According to LDA (VWN), substitutional bismuth on the silicon site (Bi(Si)) in cubic Pd2Si (space group Fm-3m) (1 of 8 replaced) has an electronic density of states near the Fermi level (within about 0.4 eV) of 0.518 states/eV per atom. At the hybrid DFT (HSE06) level, substitutional rubidium on the strontium site (Rb(Sr)) (site 2 of 3) in trigonal Sr3Mn2FeO9 (space group P3m1) (1 of 9 replaced) shows an electronic density of states near the Fermi level (within about 0.4 eV) of 0.116 states/eV per atom, a spin polarization near the Fermi level of 37.78 %, a cell spin magnetic moment of 11 μ_B and a max. atomic spin moment ms of 3.296 μ_B. At the TPSS level, monoclinic HfMoZr4N6 (space group Pm) (remark: doubtful: the average over energy may be far from the value at the Fermi level itself, and can even change the other way) shows an electronic density of states near the Fermi level (within about 0.4 eV) of 0.327 states/eV per atom. At the DFT (r2SCAN) level, Ga substituting for Sn in SnSi3 (space group C2/m) (25% Ga) shows an electronic density of states near the Fermi level (within about 0.4 eV) of 0.088 states/eV per atom.